Computed values

When Cs2TaCl4I2 (space group I4/mmm) is calculated with r2SCAN, the elastic stiffness constant C44 is 7.49 GPa, the Poisson's ratio (Hill) is 0.266, the longitudinal sound speed in the polycrystalline material is 2.107 km s⁻¹, the isotropic aggregate VS is 1.190 km s⁻¹ and the Debye temperature (elastic) is 119.5 K.